1T-PtSe2 [P-3m1, trigonal], under +0.75% shear between [1-100] and [0001]; PBE+D3(BJ); density of states within about 0.2 eV of the Fermi energy 0.245 states/eV per atom; strain-induced change in total energy 0.162 meV per atom; shearing stress 0.341 GPa
NdCoGa3 [Pm-3m]; PBE; cell volume per atom 17.9 A^3/atom
SnSi3C4 [P-43m, cubic], ε_biax = +0.5% in the (111) plane; PBE; hole effective mass (harmonic mean over directions) 0.615 m_e; strain-induced change in total energy 0.792 meV per atom; mean in-plane stress σ∥ (positive = tensile) 2.349 GPa
V2O3 [R-3m, rhombohedral]; PBE; unit-cell edge length a 6.050 Å; unit-cell edge length c 8.938 Å; density ρ 2.635 g/cm³; mean distance to the closest neighbouring atom 1.774 Å; vs lab value: V2O3 (rhombohedral, R-3c): density = 4.843 g/cm³ (298 K)
Li2PbIn [P4/mmm]; PET-OMAD-S (machine-learned potential); C44 23.13 GPa; νH 0.289; longitudinal sound speed in the polycrystalline material 2.828 km s⁻¹; vt (polycrystal) 1.539 km s⁻¹; Debye temperature from elastic wave velocities 187.7 K
HfAs [Fm-3m, cubic]; PET-OMAD-S (machine-learned potential); VRH shear modulus G 53.92 GPa; Hill-averaged Young's modulus 142.6 GPa; C11 319.5 GPa; C12 40.45 GPa; C44 24.91 GPa; νH 0.322
In2Cu [I4/mcm, tetragonal], at a pressure of 20 GPa; PBE+D3(BJ); density of states within about 0.2 eV of the Fermi energy 0.311 states/eV per atom; enthalpy with the Fm-3m phase taken as zero -148.2 meV per atom
Cd2Al3InSe8 [C2]; PBEsol; average electron effective mass 0.16 m_e
Se [Pm-3m, cubic], +3.6% biaxial strain in (001), no Poisson relaxation; PBEsol (remark: doubtful); average vF 14.90 10⁵ m/s; strain-induced change in total energy 31.36 meV per atom
BaO [P4/nmm, tetragonal], in the PbO lattice; LDA; average electron effective mass 0.43 m_e; vs lab value: unstrained BaO (phase not stated): electron mass = 0.86 m_e (500 to 700 K, polaron, Hall mobility)
In4NP3 [R3m, rhombohedral]; MACE-MPA-0+D3(BJ) (machine-learned potential); cell volume per atom 23.1 A^3/atom
CsCl-type MgPd [Pm-3m, cubic], +2% [001] uniaxial strain; EAM (force field); wavenumber of the lowest-lying optical phonon at the Brillouin zone centre (negative if imaginary) 275.4 1/cm
GaAlAsSb [P3m1, trigonal]; PET-MAD-S 1.6 (machine-learned potential); ΔHf -0.37 eV per atom
In2CuSn [P4/mmm, tetragonal]; PBEsol (remark: doubtful: it includes the strain energy of another functional's geometry); ΔHf 0.07 eV per atom
Hg5MnSe2Te4 [Cm, monoclinic]; PBE; density of states within about 0.4 eV of the Fermi energy 0.061 states/eV per atom; near-EF spin polarization 23.10 %; maximum local spin moment 4.176 μB
Cs4BiNbCl12 [P-3m1, trigonal]; PBE; density ρ 3.134 g/cm³; mean distance to the closest neighbouring atom 2.762 Å; unit-cell edge length a 7.693 Å; unit-cell edge length c 13.01 Å; ⟨d⟩ from the Nb site to its 6 NNs 2.377 Å
BaPbTi2O6 [Amm2, orthorhombic]; r2SCAN (remark: doubtful); hole effective mass (harmonic mean over directions) 1.276 m_e
TiCoAgAl [P4mm, tetragonal]; vdW-DF-cx; density of states within about 0.2 eV of the Fermi energy 0.894 states/eV per atom; average vF 2.589 10⁵ m/s; maximum local spin moment 0.001 μB
Ga4BAs5 [R3m, rhombohedral]; PET-OMAD-S (machine-learned potential); C44 37.84 GPa
WMoNi3Al7 [P312]; EAM (force field) (remark: doubtful: it relaxed to a cell whose proportions differ from the given one's by over 8%); VRH shear modulus G 33.27 GPa; Hill-averaged Young's modulus 88.34 GPa; C11 149.6 GPa; C12 84.65 GPa; C13 47.14 GPa; C33 124.2 GPa
Nd2Li3Ag [R-3m]; MACE-MPA-0 (machine-learned potential); VRH shear modulus G 10.23 GPa; Hill-averaged Young's modulus 27.51 GPa; C11 45.00 GPa; C12 27.54 GPa; C13 18.10 GPa; C33 47.58 GPa
Si3C5, ultrathin sheet, under an in-plane biaxial strain of +1.6%; PBE (remark: doubtful); IP 4.91 eV
B2 CoAl [Pm-3m]; LDA; bulk elastic modulus 211 GPa; vs lab value: bulk modulus = 162 GPa (CsCl type)
LiZnPSe4 [I-4]; PET-MAD-S 1.6 (machine-learned potential); cell volume per atom 25.0 A^3/atom